DFT results

We ran r2SCAN meta-GGA on a Zn atom (neighbours O at 1.95, 2.01, 2.08, 2.09 and 2.33 Å; nearest metal Zn at 2.83 Å; 3.82 Å from the defect) at interstitial H (charge +1; as a hydroxyl; nearest metals In at 2.6 Å, Zn at 2.7 Å, In at 2.8 Å, In at 2.8 Å and Ga at 2.9 Å) in amorphous phase of In-Ga-Zn-O with 5:1:6 cation stoichiometry (remark: not checked against measurements; a learned potential made the glass; without the cell's charged background, about 0.2 eV higher per unit of positive charge; with the core hole its sign may differ) and found that its initial-state Zn 1s binding-energy shift (relative to its element's mean in the defect-free film) is 0.09 eV and its initial-state Zn 1s binding-energy shift (relative to the same atom without the defect) is 0.30 eV.
When a Zn atom (neighbours O at 1.96, 2.00 and 2.01 Å; H at 1.60 Å; nearest metal Zn at 2.73 Å; 1.6 Å from the defect) at an O vacancy holding one H (charge -1; as H on metal; the missing O was bonded to 1 Ga and 2 Zn; nearest metals Zn at 1.6 Å, Ga at 1.7 Å, Zn at 2.1 Å, Zn at 3.2 Å and Ga at 3.3 Å) in amorphous phase of In-Ga-Zn-O with 1:1:2 cation stoichiometry is calculated with r2SCAN meta-GGA (remark: not checked against measurements; a learned potential made the glass; it may ionize in a larger cell; metals trap two of the electrons, and in HSE06 such forms are almost never as stable as charge +1; without the cell's charged background, about 0.2 eV higher per unit of positive charge; with the core hole its sign may differ), the initial-state Zn 1s binding-energy shift (relative to its element's mean in the defect-free film) is 0.36 eV and the initial-state Zn 1s binding-energy shift (relative to the same atom without the defect) is 0.33 eV.
We ran r2SCAN meta-GGA on a Zn atom (with a share of the trapped electrons; neighbours O at 1.90, 1.96 and 2.00 Å; nearest metal Ga at 2.53 Å; 1.83 Å from the defect) at an O vacancy with one H 2.1 Å away (charge -1; as H on metal; the missing O was bonded to 1 Ga and 3 Zn; the metals nearest to the vacant site are Ga at 1.7 Å, Zn at 1.8 Å, Zn at 2.0 Å, Zn at 2.6 Å and Zn at 2.7 Å) in amorphous InGaZnO4 generated with a cooling rate of 270 K/ps (remark: not checked against measurements; a learned potential made the glass; it may ionize in a larger cell; metals trap two of the electrons, and in HSE06 such forms are almost never as stable as charge +1; includes a lasting rearrangement of the glass; without the cell's charged background, about 0.2 eV higher per unit of positive charge; with the core hole its sign may differ) and found that its initial-state Zn 1s binding-energy shift (relative to its element's mean in the defect-free film) is 0.12 eV and its initial-state Zn 1s binding-energy shift (relative to the same atom without the defect) is 0.84 eV.
We ran r2SCAN meta-GGA on a Zn atom (bonded to 4 O and 1 H; to 5 O without the defect; 1.76 Å from the defect) at an O vacancy holding one H (charge +1; as H on metal; the missing O was bonded to 1 In, 1 Ga and 2 Zn; nearest metals Zn at 1.8 Å, Zn at 1.9 Å, In at 2.2 Å, Ga at 2.3 Å and Zn at 3.4 Å) in amorphous In-Ga-Zn oxide (In:Ga:Zn = 2:1:3) (remark: not checked against measurements; a learned potential made the glass; without the cell's charged background, about 0.2 eV higher per unit of positive charge; with the core hole its sign may differ) and found that its initial-state Zn 1s binding-energy shift (relative to its element's mean in the defect-free film) is 0.47 eV and its initial-state Zn 1s binding-energy shift (relative to the same atom without the defect) is 0.75 eV.
We ran r2SCAN meta-GGA on a Zn atom (bonded to 5 O; to 4 O without the defect; 3.92 Å from the defect) at interstitial H (charge -1; as H on metal; nearest metals Ga at 1.5 Å, Ga at 2.4 Å, Ga at 2.6 Å, Ga at 3.0 Å and Ga at 3.1 Å) in non-crystalline Ga-Zn oxide of metal composition Ga:Zn = 5:1 (remark: not checked against measurements; a learned potential made the glass; usually not the lowest form at this charge; without the cell's charged background, about 0.2 eV higher per unit of positive charge; with the core hole its sign may differ) and found that its initial-state Zn 1s binding-energy shift (relative to its element's mean in the defect-free film) is -0.07 eV and its initial-state Zn 1s binding-energy shift (relative to the same atom without the defect) is 0.20 eV.
We ran r2SCAN meta-GGA on a Zn atom (bonded to 4 O; 3.84 Å from the defect) at interstitial H (charge -1; as H on metal; nearest metals Zn at 1.7 Å, Zn at 1.7 Å, Zn at 2.6 Å, Ga at 2.7 Å and Zn at 2.7 Å) in amorphous Ga-Zn oxide (Ga:Zn = 1:2) (remark: not checked against measurements; a learned potential made the glass; usually not the lowest form at this charge; without the cell's charged background, about 0.2 eV higher per unit of positive charge; with the core hole its sign may differ) and found that its initial-state Zn 1s binding-energy shift (relative to its element's mean in the defect-free film) is -0.14 eV and its initial-state Zn 1s binding-energy shift (relative to the same atom without the defect) is -0.01 eV.
We ran r2SCAN meta-GGA on a Zn atom (bonded to 5 O; 3.62 Å from the defect) at an O vacancy with one H 3.5 Å away (charge -1; as H on metal; the missing O was bonded to 1 In and 2 Ga; the metals nearest to the vacant site are In at 1.5 Å, Ga at 1.7 Å, In at 2.6 Å, Ga at 2.9 Å and Ga at 3.2 Å) in amorphous In-Ga-Zn oxide (In:Ga:Zn = 1:2:1) (remark: not checked against measurements; a learned potential made the glass; metals trap two of the electrons, and in HSE06 such forms are almost never as stable as charge +1; without the cell's charged background, about 0.2 eV higher per unit of positive charge; with the core hole its sign may differ) and found that its initial-state Zn 1s binding-energy shift (relative to its element's mean in the defect-free film) is -0.22 eV and its initial-state Zn 1s binding-energy shift (relative to the same atom without the defect) is -0.07 eV.
We ran r2SCAN meta-GGA on a Zn atom (bonded to 4 O; 3.58 Å from the defect) at an O vacancy holding one H (charge -1; as H on metal; the missing O was bonded to 2 Ga and 1 Zn; nearest metals Ga at 1.7 Å, Zn at 1.9 Å, Ga at 2.5 Å, Zn at 3.2 Å and Ga at 3.3 Å) in amorphous phase of In-Ga-Zn-O with 1:3:6 cation stoichiometry (remark: not checked against measurements; a learned potential made the glass; it may ionize in a larger cell; metals trap two of the electrons, and in HSE06 such forms are almost never as stable as charge +1; without the cell's charged background, about 0.2 eV higher per unit of positive charge; with the core hole its sign may differ) and found that its initial-state Zn 1s binding-energy shift (relative to its element's mean in the defect-free film) is -0.10 eV and its initial-state Zn 1s binding-energy shift (relative to the same atom without the defect) is -0.04 eV.